Computed values

Compound & Space group & Case & Functional & Result \\
\hline
ordered Cd0.5Zn0.5O & P-4m2 & [110], [001] shear strain component = +3% & DFT-LDA & minimum optical phonon frequency ω_min at the Γ point (imaginary modes negative) 96.10 cm^-1 \\
AlB2N3 & Fmm2 & at 2 GPa & rVV10 & minimum optical phonon frequency ω_min at the Γ point (imaginary modes negative) -37.55 cm^-1 \\
MoSiC2 & P63mc & - & r2SCAN meta-GGA & minimum optical phonon frequency ω_min at the Γ point (imaginary modes negative) 86.15 cm^-1 \\
ordered Sn0.2Si0.8C & P3m1 & - & MACE-MPA-0+D3(BJ) (machine-learned potential) & minimum optical phonon frequency ω_min at the Γ point (imaginary modes negative) 93.65 cm^-1 \\
ordered Sc0.5In0.5N & R-3m & - & PET-MAD-S 1.6 (machine-learned potential) & minimum optical phonon frequency ω_min at the Γ point (imaginary modes negative) 104.9 cm^-1 \\
ordered Ge0.25Si0.75 & R3m & - & GGA-PBE & minimum optical phonon frequency ω_min at the Γ point (imaginary modes negative) 96.69 cm^-1 \\
ordered W0.5Mo0.5STe & P-6m2 & (0001) in-plane biaxial strain of +0.8% & rVV10 & minimum optical phonon frequency ω_min at the Γ point (imaginary modes negative) 26.65 cm^-1 \\
CaLa2Ti & P-3m1 & - & PET-OMAD-S (machine-learned potential) & minimum optical phonon frequency ω_min at the Γ point (imaginary modes negative) -42.59 cm^-1 \\
RbNiCl3 & P63/mmc & - & SevenNet-l3i5 (machine-learned potential) & minimum optical phonon frequency ω_min at the Γ point (imaginary modes negative) 39.55 cm^-1 \\
antimony(III) oxyfluoride (SbOF) & Pna21 & - & PBE+D3(BJ) & minimum optical phonon frequency ω_min at the Γ point (imaginary modes negative) 48.79 cm^-1; relative permittivity εr (electronic contribution, averaged over directions) 3.809; direction-averaged n(0) 1.952 \\
NaAuTe & P63/mmc & - & PBE+D3(BJ) & minimum optical phonon frequency ω_min at the Γ point (imaginary modes negative) -34.38 cm^-1 \\
Ni3CuAl4 & P4/mmm & - & PET-OMat-S (machine-learned potential) & minimum optical phonon frequency ω_min at the Γ point (imaginary modes negative) 110.1 cm^-1 \\